Simulation summary

| compound | system | method | remark | shortest pseudocubic lattice parameter [Å] | second-longest pseudocubic lattice parameter [Å] | long-axis lattice parameter of the pseudocubic cell [Å] |
|---|---|---|---|---|---|---|
| tetragonal (P42/nmc) Hf0.5Zr0.5O2:Ga with Ga at a cation-site fraction of 6.25% and compensating V_O at an O-site fraction of 1.56% | lattice-matched to the polar phase's (111) plane under -1% biaxial strain, own minimum-energy orientation, cation disorder from a single Hf15Zr15Ga2O63 SQS | r2SCAN | not checked against measurements; the tetragonal cell is distorted, and is tetragonal only on average | 5.071 | 5.086 | 5.199 |
| antipolar orthorhombic (Pbca) HfO2 doped with 6.25 cat.% Ce | lattice-matched to the polar phase's (001) plane under -1% biaxial strain, own minimum-energy orientation, cation disorder from a single Hf30Ce2O64 SQS | r2SCAN+rVV10 | not checked against measurements | 4.996 | 5.099 | 5.199 |
| tetragonal (P42/nmc) HfO2:Sc with Sc at a cation-site fraction of 6.25% and compensating V_O at an O-site fraction of 1.56% | lattice-matched to the polar phase's (111) plane under -3% biaxial strain, own minimum-energy orientation, cation disorder from a single Hf30Sc2O63 SQS | LDA | not checked against measurements; the tetragonal cell is distorted, and is tetragonal only on average | 5.060 | 5.061 | 5.177 |
| monoclinic (P21/c) Hf0.5Zr0.5O2 with Ca on 3.12% of the cation sites, compensating vacancies on 1.56% of the O sites and uncompensated vacancies on 3.12% of the O sites | stress-free, one quasi-random Zr16Hf15CaO61 cell | HSE06 | not checked against measurements | 5.138 | 5.183 | 5.317 |